DFT results

H-terminated Si(100)-(2×1), one H per dimer atom, etch step (*Ge)2(*GeH)SiH + HCl(g) → (*Ge)(*GeH)SiHCl + *GeH (HCl breaking the Si-Ge back bond; Ge in place of three of the site's Si neighbours), 1.18 nm^2 surface supercell | RPBE//r2SCAN+rVV10 (remark: not checked against measurements) | adsorption energy before reaction (negative if bound): 0.14 eV | reaction energy from the separated reactants to the product, at the best site found: 0.30 eV